First-principles data

Compound & Symmetry & System & Functional & a [angstrom] & Cell parameter along the b axis [angstrom] & Cell length c [angstrom] & Theoretical density [g/cm3] & Mean nearest-neighbor separation [angstrom] & Minimum distance from Ge to its nearest neighbors [angstrom] & experiment \\
\hline
magnesium germanide & Pnma & +0.8% isotropic strain within the (001) plane & r²SCAN & 7.101 & 4.239 & 8.005 & 3.342 & 2.696 & 2.645 & unstrained Mg2Ge (antifluorite, Fm-3m): density 3.08 g/cm³ \\